DFT results

At the HSE06 level, Hg on Al's site in alpha-Al2O3 (R-3c) (charge +1, spin 1, about C3 symmetry, nucleus: Hg with 6 O at 2.06 to 2.17 Å, part of the defect and with the most spin) (remark: the isotropic part lacks core polarization) shows an isotropic hyperfine constant a<sub>iso</sub> of mercury-199 of -1538 MHz and an anisotropic ¹⁹⁹Hg hyperfine constant b (A∥ = a + 2b) of -11.4 MHz.